Computed values

distorted form of the adsorbate-free c-TaN(100) surface, surface Ta atom (bonded to 5 N, and to Xe of the adsorbate; 0.7 Å below the adsorbate-free surface's top heavy atom) beside reacted XeF2 (split into Xe (on Ta) and 2 × F (on Ta)), surface coverage 0.65 nm⁻²
functional: r2SCAN ΔSCF on r2SCAN+rVV10 geometries
remark: its lab check passed, but had no case like this; the thin slab distorts; the surface is metastable, as it has a lower form; the slab is probably too thin, so it may be 0.4 eV off; its calibration, in a metal, may not carry over; other products may be lower
core-level Ta 4f7/2 binding energy (from the Fermi level, calibrated to one measured line): 23.99 eV